r2SCAN predicts that TiTaC2 in I41/amd has a magnetic moment per atom of 0.00 μB/atom.